Crystal  Space group  Case  Theory  Result
NaFeO6I  P312  at 5 GPa  M08-SO  maximum site-projected spin moment 2.286 Bohr magnetons; median optical transition energy 12.24 eV
NaNiTl2F6  I4/mmm  -  DFT-HSE06  maximum site-projected spin moment 0.870 Bohr magnetons